reaction Al(CH3)2Cl* → Al(CH3)Cl* + CH3* on Al/Co-terminated CoAl(110) precovered with 1.9 (EtCp) per nm², lateral cell area: 1.6 nm²; harmonic transition-state theory on RPBE//rev-vdW-DF2 (remark: the program warned about an electronic state; it may split as it lands; may be too fast, as any rise to the separated fragments isn't counted); log10 of the forward rate constant in s⁻¹ (200 °C): 5.4; log10 of the forward rate constant in s⁻¹ (300 °C): 6.5; log10 of the forward rate constant in s⁻¹ (400 °C): 7.2
single gas-phase pair of neutral Mo and Sn atoms, zero of energy at infinitely separated atoms, lowest electronic state obtained; scalar-relativistic ωB97M-V (remark: not checked against measurements); interaction energy (1.4 Å apart): 47.43 eV; interaction energy (1.5 Å apart): 31.72 eV; interaction energy (1.6 Å apart): 20.61 eV; interaction energy (1.8 Å apart): 7.917 eV; interaction energy (2 Å apart): 2.300 eV; interaction energy (2.2 Å apart): -0.025 eV
low-density a-InGaZnO4 model with ρ = 5.24 g·cm⁻³, Ga atom (bonded to 4 O; 3.94 Å from the defect) at an O vacancy holding two H (charge 0; as two H on metals; the missing O was bonded to 2 Ga and 1 Zn; nearest metals Ga at 1.7 Å, Ga at 1.9 Å, Zn at 3.4 Å, In at 3.9 Å and Ga at 4.1 Å); HSE06 on r2SCAN geometries (remark: such values missed their lab check; a learned potential made the glass); quadrupole coupling C_Q of ⁷¹Ga: -14.2 MHz
rock salt GaN with B on 2.08% of the cation sites, stress-free, one quasi-random Ga47BN48 cell; HSE06 on r2SCAN+rVV10 geometries (remark: this method missed its lab check); calculated band gap (counting any defect levels): 2.06 eV